First-principles data

HSEsol gives BeMn3S4 in Cm (remark: doubtful) a direction-averaged hole mass mh (harmonic mean) of 1.480 m_e. PBEsol predicts that H2I2K4SSe in Pm has a direction-averaged hole mass mh (harmonic mean) of 1.394 m_e, a Voigt–Reuss–Hill shear modulus of 5.62 GPa, an E_Hill of 14.72 GPa, a frequency of the highest optical mode at Γ in the computed cell of 2546 cm^-1, a ΔE_mix vs. P21/m K2HSI and P21/m K2HSeI of 1.388 meV per atom and a VRH Poisson's ratio of 0.310. PBEsol gives LiNbO6Se in R3 (remark: doubtful: two programs disagree under PBEsol) a direction-averaged hole mass mh (harmonic mean) of 2.410 m_e. HSE06 gives KLu2NbO6 in R3 (remark: doubtful) a direction-averaged hole mass mh (harmonic mean) of 2.743 m_e. LDA gives Ca5S4Se in C2/m a direction-averaged hole mass mh (harmonic mean) of 0.467 m_e, a Voigt–Reuss–Hill shear modulus of 44.30 GPa, an E_Hill of 108.1 GPa, a VRH Poisson's ratio of 0.220 and a speed of sound (longitudinal, polycrystalline) of 6.391 km/s. PBEsol predicts that As2BaO8Ti in P-3m1 has a direction-averaged hole mass mh (harmonic mean) of 1.785 m_e, a Voigt–Reuss–Hill shear modulus of 38.01 GPa, an E_Hill of 96.11 GPa, a C11 of 160.6 GPa and a C12 of 89.48 GPa. BLYP gives BaN2Nb2O4Pb in I4mm a direction-averaged hole mass mh (harmonic mean) of 0.706 m_e. WC gives Mg3Se2Te in Imm2 a direction-averaged hole mass mh (harmonic mean) of 0.726 m_e, a Voigt–Reuss–Hill shear modulus of 13.69 GPa, an E_Hill of 37.23 GPa, a VRH Poisson's ratio of 0.360 and a speed of sound (longitudinal, polycrystalline) of 4.264 km/s. MS-B86bl gives Cu2Ga2SSe3 in C2 a direction-averaged hole mass mh (harmonic mean) of 0.204 m_e and a ΔE_mix vs. I-42d CuGaSe2 and I-42d CuGaS2 of 4.476 meV per atom. r2SCAN gives CaCdO2 in R-3m a direction-averaged hole mass mh (harmonic mean) of 0.822 m_e, a Voigt–Reuss–Hill shear modulus of 60.04 GPa, an E_Hill of 156.2 GPa, a C11 of 223.6 GPa and a C12 of 92.19 GPa. r2SCAN gives Br4ClCs2ISn2 in Amm2 a direction-averaged hole mass mh (harmonic mean) of 0.127 m_e. PBEsol predicts that BiF6K2Rb in R3 (remark: doubtful) has a direction-averaged hole mass mh (harmonic mean) of 5.243 m_e. TASK predicts that AlAsGa2P2 in Cm has a direction-averaged hole mass mh (harmonic mean) of 0.281 m_e. N12 gives Pb4Se4SnTe in R3m (remark: doubtful: the gap is so narrow that the bands may be inverted) a direction-averaged hole mass mh (harmonic mean) of 0.107 m_e. mBJ gives CdMg4O6Zn in P-3m1 a direction-averaged hole mass mh (harmonic mean) of 1.880 m_e and a median photon energy hν for optical transitions of 12.50 eV. MVS predicts that HgMgP4Si2 in I-4 (remark: doubtful) has a direction-averaged hole mass mh (harmonic mean) of 0.411 m_e.